First-principles data

PBE0-D3(BJ) predicts that the gas-phase reaction Ga(hfac)3 → Ga(hfac)2 + hfac (hfac: hexafluoroacetylacetonato) has a shortest Ga-O distance to the leaving ligand in the reactant of 1.960 Å, a longest Ga-O distance to the leaving ligand in the reactant of 1.965 Å, a total Wiberg-Mayer bond order to the leaving ligand of 0.86, a Bader charge on the leaving ligand in the reactant of -0.70 e and an electronic dissociation energy to unrelaxed fragments of 492 kJ/mol.